When Sr4Rh2Au2CN [I4/mmm] is calculated with LDA (remark: doubtful: it includes the strain energy of another functional's geometry), the formation energy from the elements is -0.6 eV/atom.

When SrCa3Pt2Pd [R3m] (R3m-ordered, unlike-pair fraction 25%) is calculated with PBEsol, the DOS near E_F (about ±0.4 eV) is 0.320 states/eV per atom and the configurational energy relative to the ordered R3m structure containing 50% unlike pairs is 7.475 meV per atom.

We ran PBEsol on PuTe [Pm-3m] and found that its a is 3.730 Å, its crystallographic density D_x is 11.89 g/cm3 and its average nearest-neighbor distance is 3.231 Å. Experiment gives PuTe (NaCl type, Fm-3m) a density of 10.33 g/cm³ (from X-ray cell).

When Ta5VRhNi [P1] (P1-ordered, unlike-pair fraction 58%) is calculated with HSE06, the calculated energy band gap is 0.0 eV.